Calculated properties

Formula & Case & Theory & Remark & Thermodynamic threshold energy at 0 K [eV] \\
\hline
gas-phase electron-impact dissociative ionization e + Si(NH₂)₂ → Si(NH₂)⁺ + NH₂ + 2e & - & PBE0-D3(BJ)//ωB97X-D3(BJ) & not checked against measurements & 11.10 \\
the gas-phase dissociative electron attachment e⁻ + MnOCl → MnO⁻ + Cl & - & B2GP-PLYP-D3(BJ)//ωB97X-D3(BJ) & not checked against measurements; spin-contaminated & 2.40 \\
electron-induced dipolar dissociation of gaseous AlBr₃(CO) into Br⁻ and AlBr₂(CO)⁺ & - & ωB97M-V//ωB97X-D3(BJ) & not checked against measurements & 7.90 \\
gas-phase dissociative electron attachment e⁻ + MoCl3(OEt) → MoCl2(OEt) + Cl⁻ & - & B2GP-PLYP-D3(BJ)//ωB97X-D3(BJ) & not checked against measurements & -0.04 \\
the gas-phase dissociative ionization e⁻ + CrO(OH) → Cr(OH)⁺ + O + 2 e⁻ & - & CCSD(T)//ωB97X-D3(BJ) & not checked against measurements; some of this molecule's thresholds have a large triples correction & 13.19 \\
gas-phase dissociative electron attachment e⁻ + TiCl3(OEt) → TiCl3 + OEt⁻ & - & PBE0-D3(BJ)//ωB97X-D3(BJ) & not checked against measurements & 2.43 \\
gas-phase dissociative ionization e⁻ + InH2(iPr) → InH(iPr) + H⁺ + 2 e⁻ & - & CCSD(T)//ωB97X-D3(BJ) & not checked against measurements & 16.58 \\
gas-phase dissociative ionization e⁻ + SiCp → Si⁺ + Cp + 2 e⁻ & - & r2SCAN-D4//ωB97X-D3(BJ) & not checked against measurements & 11.35 \\
gas-phase dissociative electron attachment e⁻ + SiHEt2 → SiEt2⁻ + H & - & CCSD(T)//ωB97X-D3(BJ) & not checked against measurements & 2.22 \\
electron-induced dipolar dissociation of gaseous PdBr₂ into Br⁻ and PdBr⁺ & - & B2GP-PLYP-D3(BJ)//ωB97X-D3(BJ) & not checked against measurements & 8.05 \\
electron-induced dipolar dissociation of gaseous MoF₃Cl₃ into F⁻ and MoF₂Cl₃⁺ & - & B2GP-PLYP-D3(BJ)//ωB97X-D3(BJ) & not checked against measurements & 8.94 \\
gas-phase DEA reaction CF₂ClCF₂Cl + e⁻ → CF₂ClCF₂ + Cl⁻ & parent molecule: 1,2-dichlorotetrafluoroethane & CCSD(T)//ωB97X-D3(BJ) & not checked against measurements & 0.05 \\
gas-phase dissociative ionization e⁻ + MoMeCl2 → MoMeCl + Cl⁺ + 2 e⁻ & - & ωB97M-V//ωB97X-D3(BJ) & not checked against measurements & 17.06 \\
the gas-phase dissociative ionization e⁻ + SiHCl2Br → SiHClBr⁺ + Cl + 2 e⁻ & - & PBE0-D3(BJ)//ωB97X-D3(BJ) & not checked against measurements & 12.36 \\
gas-phase dissociative ionization e⁻ + AlCl2(SMe) → AlCl(SMe) + Cl⁺ + 2 e⁻ & - & B2GP-PLYP-D3(BJ)//ωB97X-D3(BJ) & not checked against measurements & 17.83 \\
ReCl₂⁻ formation by electron attachment to gas-phase ReCl₃ with loss of a neutral chlorine atom & - & CCSD(T)//ωB97X-D3(BJ) & not checked against measurements & 0.90 \\